Simulation summary

low-cristobalite SiO<sub>2</sub>(101) carrying 4.9 single (Q³) SiOH groups per 100 Å², reaction Y-O-H* + SiH3(NiPr2) → Y-O-SiH3* + HNiPr2 (next cycle's ligand exchange; following O-H* + YCp3 → O-Y(C5H5)2* + CpH and then O-Y(C5H5)2* + H2O → O-Y(C5H5)(OH)* + CpH and then O-Y(C5H5)(OH)* + H2O → O-Y(OH)2* + CpH; the grafted Y is bonded to three O and one OH of the surface), periodic cell with a 1.63 nm² cross section by r2SCAN+rVV10 (remark: a surface group had already gained or lost an atom, unlike in the equation; the reference surface relaxed to a lower form; the starting fragment isn't quite the equation's) => highest occupied orbital energy E<sub>HOMO</sub> of the unreacted slab (vacuum level at zero) -6.81 eV, lowest unoccupied orbital energy of the unreacted slab on the vacuum scale -1.25 eV, change in the supercell dipole moment along the outward surface normal from the pre-reaction surface to the TS 0.05 e Å
hydroxylated α-Al<sub>2</sub>O<sub>3</sub>(0001) slab carrying 15.3 bridging OH groups per square nanometre, reaction OH* + N2H4 → NHNH2* + H2O (surface group's replacement), periodic cell with a 1.37 nm² cross section by r2SCAN+rVV10 => highest occupied orbital energy E<sub>HOMO</sub> of the unreacted slab (vacuum level at zero) -5.57 eV, lowest unoccupied orbital energy of the unreacted slab on the vacuum scale -0.59 eV, change in the supercell dipole moment along the outward surface normal from the pre-reaction surface to the TS 0.52 e Å
Ge(111), with one H on each top Ge atom, etch step (*Ge)3GeCl + Cl2(g) → (*Ge)2GeCl2 + *GeCl (Cl2 breaking the Ge-Ge back bond), 1.25 nm² cell by r2SCAN+rVV10 (remark: its k-points omit Γ, so the gap may be too wide) => slab valence band maximum (VBM) including surface states, relative to vacuum, before reaction -4.99 eV, slab conduction band minimum (CBM) including surface states, relative to vacuum, before reaction -3.50 eV
pristine rutile GeO<sub>2</sub>(110), etch step HF(g) → F (on 1 Ge) + H (on 1 O) (HF splitting its H-F bond, starting over Ge and O), periodic slab with a lateral area of 1.07 nm² by r2SCAN+rVV10 (remark: sensitive to the slab's thickness) => slab valence band maximum (VBM) including surface states, relative to vacuum, before reaction -8.28 eV, slab conduction band minimum (CBM) including surface states, relative to vacuum, before reaction -6.02 eV, Δμ<sub>z</sub> per cell (surface with adsorbed products − initial surface, z pointing out of the surface) 0.05 e Å
Si(100)-2×1 with the dangling bond of every dimer atom saturated by one F, etch step (*Si)2(*SiF)SiF → the surface without it + SiF2(g) (SiF2 leaving, with its neighbour's F; doped with P; P in place of a subsurface Si, two bonds from the site), periodic slab with a lateral area of 1.18 nm² by r2SCAN+rVV10 (remark: for the first to leave a perfect terrace; for very heavy doping, and the dopant's effect is uncertain by about 0.1 eV; its k-points omit Γ, so the gap may be too wide) => slab HOMO energy vs. vacuum after reaction, with any gas-phase product removed -5.81 eV, bottom of the slab's unoccupied states relative to vacuum at the end of the step, with any evolved gas removed -5.63 eV
β-Si<sub>3</sub>N<sub>4</sub>(0001) surface with 6.0 NH<sub>2</sub>/nm² and 6.0 NH/nm², reaction N-H* + Al(iBu)3 → N-Al(iBu)2* + isobutane (first ligand exchange), periodic cell with a 1.50 nm² cross section by r2SCAN+rVV10 => highest occupied orbital energy E<sub>HOMO</sub> of the unreacted slab (vacuum level at zero) -4.24 eV, lowest unoccupied orbital energy of the unreacted slab on the vacuum scale -0.54 eV, change in the supercell dipole moment along the outward surface normal from the pre-reaction surface to the TS -0.35 e Å
non-crystalline Si<sub>2</sub>N<sub>2</sub>O with functional groups at areal densities of 1.7 nm⁻² (NH<sub>2</sub>), 3.4 nm⁻² (OH) and 3.4 nm⁻² (NH), etch step (*O)Si(OH)3 + H2O(g) → *OH + Si(OH)4(g) (H2O breaking the last Si-O back bond; once the site has reacted with 2 H2O), reaction site: Si, initial bonds to O: 1.62, 1.63, 1.63 and 1.68 Å, bond broken: 1.68 Å, cell area: 1.18 nm² by r2SCAN+rVV10 (remark: its edge-sharing tetrahedra may be unusually reactive; one patch of a glass that a learned potential made; one site of one small amorphous model; the product has a lower form; the surface is metastable, as it has a lower form) => slab HOMO energy vs. vacuum after reaction, with any gas-phase product removed -5.15 eV, bottom of the slab's unoccupied states relative to vacuum at the end of the step, with any evolved gas removed -0.78 eV, post-reaction outward dipole of the simulation cell minus that of the pre-reaction surface (any gas-phase product excluded) 0.21 e Å
H-terminated Si(001)-(2×1) under −3.0% biaxial strain, neutral In atom on Si's site, periodic cell with a 2.22 nm² cross section by r2SCAN+rVV10 (remark: its k-points omit Γ, so the gap may be too wide) => highest occupied level of the slab (with In in the sixth atomic layer, relative to vacuum) -4.70 eV, lowest unoccupied level of the slab (with In in the sixth atomic layer, relative to vacuum) -4.59 eV, highest occupied level of the slab (with In in the ninth atomic layer, relative to vacuum) -4.70 eV, lowest unoccupied level of the slab (with In in the ninth atomic layer, relative to vacuum) -4.58 eV
unpassivated hexagonal La<sub>2</sub>O<sub>3</sub>(0001), etch step Cl2(g) → Cl (on 1 La) + Cl (on 2 La and 1 O) (Cl2 breaking its Cl-Cl bond), periodic slab with a lateral area of 1.20 nm² by r2SCAN+rVV10 => slab valence band maximum (VBM) including surface states, relative to vacuum, before reaction -5.80 eV, slab conduction band minimum (CBM) including surface states, relative to vacuum, before reaction -1.34 eV
otherwise clean Si(001)-2×1, with its top layer of Ge, reaction C3H7* → H* + C3H6(g) (β-hydride elimination; the group's β H atom goes to a surface Ge atom that is two bonds from its site) at the two atoms of one dimer (Ge-C3H7 and Ge-H), 2.36 nm² cell by r2SCAN+rVV10 (remark: its k-points omit Γ, so the gap may be too wide) => highest occupied orbital energy E<sub>HOMO</sub> of the unreacted slab (vacuum level at zero) -5.21 eV, lowest unoccupied orbital energy of the unreacted slab on the vacuum scale -4.31 eV
adsorbate-free bixbyite In<sub>2</sub>O<sub>3</sub>(111), etch step (*Cl)2(*O)2(*OH)InCl → the surface without it + InCl3(g) (InCl3 leaving; once the site has reacted with 3 HCl), periodic slab with a lateral area of 1.78 nm² by r2SCAN+rVV10 => slab valence band maximum (VBM) including surface states, relative to vacuum, before reaction -6.95 eV, slab conduction band minimum (CBM) including surface states, relative to vacuum, before reaction -5.53 eV
AlN(10-10) with coadsorbed NH<sub>2</sub> (one on each surface Al) and H (one on each surface N), etch step *Al + *NH2 + HBr(g) → *Al-Br + NH3(g) (HBr turning NH2 into NH3; once the site has reacted with 1 HBr), periodic slab with a lateral area of 0.93 nm² by r2SCAN+rVV10 (remark: the surface itself has a lower, rearranged form) => slab HOMO energy vs. vacuum after reaction, with any gas-phase product removed -5.29 eV, bottom of the slab's unoccupied states relative to vacuum at the end of the step, with any evolved gas removed -1.48 eV